Q: What does PBE+D3(BJ) give for the (001) diamond-cubic germanium surface (H-terminated 5.7 Å slab)?
A: The ionisation energy is 5.11 eV.

Q: What does PBE give for the (11-20) SrAs2O6 surface (space group P-31m) (7.4 Å thick film) (remark: doubtful: it includes the strain energy of another functional's geometry)?
A: The surface formation energy is 0.83 J/m^2.

Task: estimate the PBEsol result for the (100) surface of NbW2Mo3 (space group C2/m) (19.0 Å film).
Answer: surface formation energy 4.00 J/m^2

Task: estimate the PBEsol result for the (010) SnIn5 surface (space group C2/m) (5.1 Å thick film).
Answer: work function Φ 3.99 eV

Q: What does GFN1-xTB (tight binding) give for boron incorporated on the carbon sublattice (site 2 of 2) in Si3CGe2 (space group Cm) (8.33% B-doped)?
A: The density of states N(E) averaged over approximately EF ± 0.4 eV is 0.118 states/eV per atom.

Task: estimate the rSCAN result for the (110) antifluorite lithium sulfide surface (10.1 Å thick film).
Answer: electron affinity χ 1.85 eV

Q: What does PBE give for the (110) surface of NbNiSi (space group F-43m) (7.9 Å film)?
A: The work function Φ is 4.74 eV.

Task: estimate the PBE+D3(BJ) result for a nanosheet of HfSSe (space group C2/m) (number of layers: 3).
Answer: electron affinity χ 5.19 eV